Computed values

amorphous SiO2 with 4.1 OH per nm², reaction C3H9OSi* + H* → C3H10OSi at a full inhibitor layer of (dimethylamino)trimethylsilane (bound by SiMe3(NMe2) + H* → SiC3H9* + C2H7N; 2.8 per nm²), 1.45 nm² cell / transition-state theory on rev-vdW-DF2//r2SCAN+rVV10 (remark: r2SCAN+rVV10 missed its lab check on layers' densities and losses; one patch of a glass that a learned potential made; the slab has a lower form; with estimated vibrations) / Arrhenius-form activation energy for release of the gaseous product from the surface at 250 °C 0.50 eV / lg(k_des/s⁻¹) for gaseous product desorption, T = 250 °C 12.5
polar orthorhombic (Pca21) HfO2 with Si on 6.25% of the cation sites, clamped to the polar phase's (001) plane at -1% biaxial strain, in its own lowest orientation, one quasi-random Hf30Si2O64 cell / PBEsol (remark: not checked against measurements) / computed bandgap (counting any defect levels) 4.30 eV
amorphous indium-zinc oxide (1:1 In:Zn), In atom (bonded to 6 O at 2.13 to 2.36 Å), defect-free, quenched sample 2 / LAK on r2SCAN geometries (remark: such values missed their lab check, which had only other elements; a learned potential made the glass) / ¹¹⁵In quadrupolar coupling constant C_Q -204 MHz
InGaZnO4 (amorphous), O atom (of a hydroxyl; neighbours Ga at 2.00 Å (which has 5 O), In at 2.28 Å (5 O); H at 0.982 Å; 0.98 Å from the defect) at interstitial H (charge +1; as a hydroxyl; nearest metals Ga at 2.4 Å, In at 2.6 Å, Ga at 2.8 Å, Ga at 2.9 Å and Zn at 3.0 Å), 1 eV broadening, energy scale calibrated to ZnO's measured peak / r2SCAN with a full core hole (remark: such values missed their lab check; a learned potential made the glass; includes a lasting rearrangement of the glass) / oxygen K-edge photoabsorption onset (defined by σ reaching 0.25 Mb) 533.23 eV / absorption-weighted mean photon energy ⟨E⟩ at the O K edge from 528 to 548 eV 539.19 eV / energy position of peak 1 of 3 in the O K-edge X-ray absorption near-edge structure 535.0 eV / O K-edge absorption peak energy (2nd of 3 peaks) 537.9 eV / energy of the 3rd of 3 peaks in the O K-edge XAS spectrum 539.5 eV
RuAl in Pm-3m, (5 5 -1) surface, unreconstructed, vicinal to (110), lowest-energy edge termination in PBEsol at midway chemical potentials, whose least coordinated atom is Al with 7 neighbours, with 0.5 more Al atoms per period than the crystal and its terraces would have / LDA on rescaled PBEsol geometries (remark: not checked against measurements) / surface energy (chemical potentials midway between the pure elements' limits) 2.64 J/m²
2H-MoSe2 in P63/mmc, interstitial Ru / DD-RSH-CAM (remark: a lower state may be missing; a charge may not be stable; this method missed its lab check) / lowest value of q among the stable charge states -2 e
Ru (0001), bare, reaction Ru(EtCp)2 → C14H17Ru* + H* (by C-H scission; Ru(EtCp)2 = bis(ethylcyclopentadienyl)ruthenium) at a full inhibitor layer of pivalic acid (bound by tBuCOOH → C5H9O2* + ½ H2; 3.8 per nm²), less one molecule per cell,, 1.57 nm² cell, gas at 10 Pa / transition-state theory on rev-vdW-DF2//r2SCAN+rVV10 (remark: not checked against measurements; a higher saddle may lie on the way; an unconfirmed saddle; the inhibitors move aside, over an unknown barrier; with estimated vibrations) / Arrhenius Ea of the reaction from the adsorbed state at 250 °C 0.69 eV / log10 of the forward rate constant from the adsorbed state (s⁻¹) at 250 °C 6.2 / log kb (base 10, backward reaction, s⁻¹) at 250 °C 7.0 / log10 of the reaction probability at 250 °C -8.2
C2H2* + O* -> CHC* + OH* on Rh (211) / RPBE//rev-vdW-DF2 / ETS − EIS, with the reactants adsorbed separately as the initial state 1.30 eV
a vacancy of Sn in free-standing monolayer 1T-SnSe2 / dielectric-dependent range-separated hybrid r2SCAN (remark: a charge is only barely stable) / stable charge state at midgap Fermi level 0.00 e / most positive stable charge state 2 e / smallest stable q (signed) -2 e
the Σ7 (321)[-111] symmetric tilt grain boundary in rock-salt TiC / RPBE (remark: not checked against measurements) / W_sep 3.26 J/m²
amorphous Al2O3 with 7.2×10¹⁴ OH/cm², reaction OH* + aniline → NHPh* + H2O, 1.11 nm² cell / r2SCAN+rVV10 (remark: this method missed its lab check on barriers; one patch of a glass that a learned potential made; the slab has a lower form) / energy barrier with respect to the adsorbed state 1.57 eV / transition-state energy referenced to the reactants at infinite separation 0.12 eV
gaseous Sn(OH)4 / PBE0-D3(BJ) / central-atom-to-ligand Sn-O distance 1.945 angstrom / q_IAO of the central Sn 1.89 e / net atomic charge of the central tin atom by Bader partitioning 2.48 e
gas-phase reaction Si(NEt2)4 → Si(NHEt)(NEt2)3 + C2H4 / ωB97M-V//PBE0-D3(BJ) (remark: not checked against measurements) / one-step enthalpic barrier at 298 K 286.9 kJ/mol / ΔG^‡ for one step at 298 K, 1 bar 284 kJ/mol / ΔG^‡ for one step at 500 K, 1 bar 282 kJ/mol / ΔG^‡ for one step at 700 K, 1 bar 281 kJ/mol
amorphous indium gallium zinc oxide with an atomic ratio of In:Ga:Zn = 2:1:2, In atom (neighbours O at 2.01, 2.07, 2.08 and 2.09 Å; nearest metal Zn at 3.07 Å; 2.09 Å from the defect) at an O vacancy (charge +1; the missing O was bonded to 2 In and 1 Zn; nearest metals In at 2.0 Å, In at 2.1 Å, Zn at 2.3 Å, Zn at 2.9 Å and Ga at 3.6 Å) / HSE06 on r2SCAN geometries (remark: a learned potential made the glass; it may ionize in a larger cell; this form is never the stable one in HSE06) / atomic s spin population ρs in the PAW sphere 0.026 electrons / np↑ − np↓ within the atomic PAW sphere 0.020 electrons / d component of the site-projected spin magnetisation (PAW sphere) 0.009 electrons
Cp adsorbed on Al-terminated θ-CuAl2(001) / optB88-vdW//rev-vdW-DF2 (remark: the same calculation in rev-vdW-DF2 missed its lab check) / ΔEf [CH4(g)/H2(g) reference] 4.93 eV
pair of neutral Nb and Ba atoms in vacuum, lowest electronic state found, classical scattering by the repulsive part of the potential, Nb striking Ba at rest, by laboratory energy / scalar-relativistic r2SCAN (remark: not checked against measurements) / cross-section for nuclear stopping at an energy of 168 eV 453 eV Å² / cross-section for nuclear stopping at an energy of 503 eV 865 eV Å² / cross-section for nuclear stopping at an energy of 1677 eV 1570 eV Å² / cross-section for nuclear stopping at an energy of 5030 eV 2540 eV Å²